Simulation summary

beta-beryllium monoxide; harmonic phonons in HSE06 (as a correction to r²SCAN's); average vibrational frequency calculated with the HSE06 hybrid functional 627 cm-1; HSE06 zero-point energy 116.7 meV per atom; minimum HSE06 phonon frequency at q-points that double the primitive cell (imaginary shown as negative) 223 cm-1; upper limit of the phonon spectrum calculated with HSE06 1175 cm-1
pyrite-type SnO2 (Pa-3); harmonic phonons in HSE06 (as a correction to r²SCAN's); average vibrational frequency calculated with the HSE06 hybrid functional 387 cm-1; HSE06 zero-point energy 72.1 meV per atom; minimum HSE06 phonon frequency at q-points that double the primitive cell (imaginary shown as negative) 105 cm-1; upper limit of the phonon spectrum calculated with HSE06 700 cm-1
AlVO4 (Cmcm); harmonic phonons in HSE06 (as a correction to r²SCAN's); average vibrational frequency calculated with the HSE06 hybrid functional 465 cm-1; HSE06 zero-point energy 86.5 meV per atom; minimum phonon frequency over cell-doubling q-points from HSE06 (negative values denote imaginary frequencies) 114 cm-1; upper limit of the phonon spectrum calculated with HSE06 1090 cm-1; per-axis RMS thermal displacement of V atoms at 0 K from HSE06 0.0352 Å; HSE06-calculated mean force constant of the vanadium sublattice 854 N/m
Mg4W2O9 (#15); harmonic phonons in HSE06 (with PBEsol+U's Born charges); average vibrational frequency calculated with the HSE06 hybrid functional 386 cm-1; HSE06 zero-point energy 71.8 meV per atom; minimum phonon frequency over cell-doubling q-points from HSE06 (negative values denote imaginary frequencies) 38 cm-1; upper limit of the phonon spectrum calculated with HSE06 866 cm-1; per-axis RMS thermal displacement of Mg atoms at 0 K from HSE06 0.0503 Å; HSE06-calculated mean force constant of the magnesium sublattice 159 N/m